Computed values

At the r²SCAN+rVV10//rev-vdW-DF2 level, CH3CHC(C)O on Mo(321) (remark: the same calculation in rev-vdW-DF2 missed its lab check) shows a formation energy (against CH4(g), H2O(g) and H2(g)) of 2.49 eV.
According to r²SCAN+rVV10//rev-vdW-DF2, the reaction Ni(EtCp)* → Ni* + (EtCp)* on Ni/Si-terminated NiSi(111) (remark: this method puts whole depositions too far uphill) has a reaction energy (each species adsorbed separately) of -0.37 eV.
According to PBEsol ΔSCF on r²SCAN+rVV10 geometries, a Cr atom (bonded to 6 C, and to 2 Al of the surface) of intact adsorbed Cr(CO)6 on bare RuAl(110) (coverage 1.00 per nm²) (remark: its lab check passed, but had no case like this; its calibration, in a metal, may not carry over; at best metastable, as a reacted form is lower; less sure for a transition metal in a compound) has a core-level Cr 2p3/2 binding energy (from the Fermi level, calibrated to one measured line) of 574.01 eV.
According to r2SCAN meta-GGA, interstitially incorporated Rh in amorphous Ta39Al14N47 (optimized from starting points in the largest free-volume pockets, avg. over sites) (remark: a learned potential made the glass) has a Bader charge of Rh (at rest) of -0.92 e, a Bader volume of Rh (at rest) of 19.3 Å³, a magnetic moment of Rh (at rest) of 0.0 μB and a distance from Rh to its nearest atom (at rest) of 2.17 Å.
According to PBEsol on rescaled r²SCAN geometries, a pair of substitutional copper (replacing aluminum) and interstitial hydrogen atoms in cubic Al (Fm-3m, no. 225) (108-atom host supercell) (remark: not checked against measurements; takes r2SCAN's k-mesh correction, which is too large for this functional; only an order of magnitude, with no vibrational entropy) has a log10 of the equilibrium pairing constant (the pairs' concentration over the product of the lone atoms', all per host atom, in dilute solution at 100 °C) of 1.9 and a log10 of the equilibrium pairing constant (the pairs' concentration over the product of the lone atoms', all per host atom, in dilute solution at 400 °C) of 1.7.
At the HSE06 on r²SCAN geometries level, an O atom (bonded to 2 In and 1 Ga; 3.20 Å from the defect) at interstitial H (charge -1; as a hydroxyl; nearest metals In at 2.6 Å, In at 2.6 Å, In at 2.7 Å, Ga at 2.8 Å and In at 2.8 Å) in non-crystalline In–Ga–Zn oxide with [In]:[Ga]:[Zn] = 2:2:1 (remark: such values missed their lab check; a learned potential made the glass; it may ionize in a larger cell; metals trap two of the electrons, and in HSE06 such forms are almost never as stable as charge +1) shows a quadrupole coupling C_Q of ¹⁷O of 3.69 MHz.
At the RPBE level, Mn substituting for Rh at the Σ3 (112)[1-10] symmetric tilt grain boundary in CsCl-type RhAl (one solute atom per 0.87 nm²) (remark: not checked against measurements) shows a Rice-Wang change in the work of separation per solute atom (negative if embrittling) (solute at its most stable site on either fracture surface) of -0.43 eV.
At the GGA-PBEsol level, diffusion of the Si vacancy along the Σ5 (210)[001] symmetric tilt grain boundary in fluorite NiSi2 (remark: not checked against measurements) shows a migration barrier (along [001]) of 0.93 eV, a migration barrier (along [1-20]) of 0.93 eV, a migration barrier in the easiest direction minus the bulk's of -0.31 eV and a migration barrier in the easiest direction minus the bulk's, plus the segregation energy of -0.35 eV.
According to GGA-PBEsol, interstitial Be diffusion in alpha-Ge (path: the lowest for long-range travel, charge +2) (remark: the same calculation in r2SCAN missed its lab check) has an isotropic principal value of the saddle's elastic dipole less the ground state's orientation average (positive if it expands the crystal) of -1.2 eV.
According to HSE06 on r²SCAN geometries, an O atom (bonded to 1 Ga and 3 Zn; 3.77 Å from the defect) at an O vacancy (charge 0; the missing O was bonded to 2 In, 1 Ga and 1 Zn; nearest metals In at 1.8 Å, Zn at 1.9 Å, Ga at 2.2 Å, In at 2.7 Å and Zn at 3.2 Å) in a-InGaZnO4 (remark: such values missed their lab check; a learned potential made the glass) has a quadrupole coupling C_Q of ¹⁷O of 5.01 MHz.
At the PBE0-D3(BJ)//ωB97X-D3(BJ) level, gaseous Co(EtCp) (name: (ethylcyclopentadienyl)cobalt) (remark: not checked against measurements) shows a vertical electron affinity of 0.75 eV, an adiabatic electron affinity of 0.80 eV and an anion vertical detachment energy of 0.86 eV.
At the ωB97M-V/SMD//B3LYP-D4 level, hydrolysis of the Si–Ge bond in the SiGe cluster model SiH(SiH3)2-GeH3 by H2O in aqueous solution (microsolvated by 3 additional waters, in pure water, direct adduct-free channel) (remark: this method missed its lab check; ωB97M-V's barriers for Ge and SiGe are far above those from measured etch rates) shows a Gibbs energy barrier at 25 °C (largest rise from the reactants or any minimum reached first) of 133.6 kJ/mol and a log10 of the Eyring rate per bond in s⁻¹ (25 °C, in pure water) of -10.6.
According to LC-ωPBE-D3(BJ)/SMD//B3LYP-D4, the reaction of F⁻(aq) with the low-k SiOCH model cluster Si(OH)F2-CH3 that breaks the Si–C bond (3 additional explicit H₂O, etchant at 1 mol L⁻¹, associative reaction path) (remark: this method missed its lab check) has a Gibbs energy barrier at 25 °C (largest rise from the reactants or any minimum reached first) of 159.3 kJ/mol and a log10 of the Eyring rate per bond in s⁻¹ (25 °C, 1 mol/L of etchant) of -15.1.
At the ωB97M-V/SMD//B3LYP-D4 level, the Si-N cleavage reaction in the SiN_x wet etch by aqueous H3PO4 (model cluster Si(NH2)3-NHSiF3) (3 additional explicit H₂O, etchant at 1 mol L⁻¹, associative reaction path) (remark: this method missed its lab check; probably overstates the barrier, as another protonated group would leave first; ωB97M-V's Si-N barriers are far below those from measured etch rates) shows a gas-phase electronic part of the Gibbs energy barrier at 25 °C of 73.3 kJ/mol, a continuum solvation part of the Gibbs energy barrier at 25 °C of 67.0 kJ/mol, a zero-point part of the Gibbs energy barrier at 25 °C of -16.9 kJ/mol, a thermal enthalpy part of the Gibbs energy barrier at 25 °C of -4.2 kJ/mol and an entropic (-TΔS) part of the Gibbs energy barrier at 25 °C of 9.2 kJ/mol.
At the optB88-vdW//rev-vdW-DF2 level, HCl on Cu(111) (remark: the same calculation in rev-vdW-DF2 missed its lab check) shows an adsorption energy (negative if bound) of -0.22 eV.
At the r²SCAN+rVV10 level, a Si atom (in a molecule with no bond to the surface; bonded to N and 3 C) of intact adsorbed SiMe3(NEt2) on SiO2 (amorphous, 4.1 surface OH per nm²) (θ = 0.69 nm⁻²) (remark: one small patch, and a learned potential made the glass; the surface is metastable, as it has a lower form; at best metastable, as a reacted form is lower) shows a bond length Si-N of 1.79 Å, a shortest bond length Si-C of 1.86 Å, a longest bond length Si-C of 1.87 Å and a height above the adsorbate-free surface's top heavy atom of 0.7 Å.